Compound & Case & Method & Remark & ⁶⁷Zn quadrupolar coupling constant C_Q [MHz] & Asymmetry parameter of the nuclear quadrupole interaction \\
\hline
a-InGaZnO4 model prepared by cooling at 3 K/ps & Zn atom (bonded to 4 O; 2.65 Å from the defect) at interstitial H (charge +1; as a hydroxyl; nearest metals Ga at 2.5 Å, Zn at 2.7 Å, Zn at 2.7 Å, In at 2.8 Å and Zn at 2.8 Å) & r2SCAN & such values missed their lab check; a learned potential made the glass & -24.1 & 0.27 \\